Compound & Symmetry & Method & Remark & Magnetization M [μ_B/atom] \\
\hline
Ba$_5$PtAs$_3$ & P6$_3$/mcm & DFT-r2SCAN & - & 0.07 \\
CaBe$_2$AsP & P3m1 & DFT-r2SCAN & - & 0.00 \\
ordered Se$_3$Br$_{1.5}$Cl$_{0.5}$ & P1 & r2SCAN+D4 & - & 0.00 \\
Ga$_2$SnGe$_2$Te$_3$ & R3m & r2SCAN+rVV10 & - & 0.00 \\
NiTcO$_3$ & R3c & r2SCAN+U & - & 0.00 \\
CrTi2O6 & C2/m & r2SCAN+U+rVV10 & the magnetic order is undecided & 0.22 \\
LiMn$_2$Ge$_2$ & I4/mmm & DFT-r2SCAN & - & 0.00 \\
NaCu2VSe4 & P-42m & DFT-r2SCAN & - & 0.00 \\
TiVB$_4$ & I$\bar{4}$m2 & DFT-r2SCAN & - & 0.00 \\
LuBr$_3$ & R$\bar{3}$ & DFT-PBE & - & 0.00 \\
Ba$_2$YGaPo$_5$ & Cmc2$_1$ & DFT-r2SCAN & - & 0.00 \\
Fe3NiSb4 & P63/mmc & DFT-r2SCAN & - & 0.25 \\
Ba3Sr2Fe3O12 & P1 & r2SCAN+U & - & 0.00 \\
NbVCl$_6$ & R$\bar{3}$ & r2SCAN+U & - & 0.00 \\
KCoO$_2$ & I$\bar{4}$2d & r2SCAN+U+rVV10 & - & 0.00 \\
Fe$_2$O$_3$(OH) & C2/m & r2SCAN+U & the magnetic order is undecided & 0.57 \\